DFT results

* lutetium gallium oxide Lu3GaO6 [R3]: DFT-HSE06 cell volume per atom 12.6 Å³/atom